r2SCAN run on monoclinic CaBiO2F (space group P21/m) finished: single-crystal elastic constant C11 = 79.8 GPa, single-crystal elastic constant C12 = 52.5 GPa, single-crystal elastic constant C13 = 29.2 GPa, single-crystal elastic constant C22 = 108 GPa, single-crystal elastic constant C23 = 52.7 GPa, single-crystal elastic constant C33 = 86.5 GPa
r²SCAN+rVV10 run on monoclinic C14H9Cu2N5S2 (space group P21) finished: single-crystal elastic constant C11 = 55.0 GPa, single-crystal elastic constant C12 = 24.4 GPa, single-crystal elastic constant C13 = 16.9 GPa, single-crystal elastic constant C22 = 27.7 GPa, single-crystal elastic constant C23 = 13.8 GPa, single-crystal elastic constant C33 = 39.9 GPa
r2SCAN run on orthorhombic CaMgPb (space group Pnma) finished: single-crystal elastic constant C44 = 35.6 GPa, single-crystal elastic constant C55 = 30.7 GPa, single-crystal elastic constant C66 = 30.6 GPa
r²SCAN+rVV10 run on orthorhombic ordered BaSe0.2S0.8 (space group Immm) finished: single-crystal elastic constant C11 = 78.0 GPa, single-crystal elastic constant C12 = 16.2 GPa, single-crystal elastic constant C13 = 41.7 GPa, single-crystal elastic constant C22 = 103 GPa, single-crystal elastic constant C23 = 16.1 GPa, single-crystal elastic constant C33 = 77.9 GPa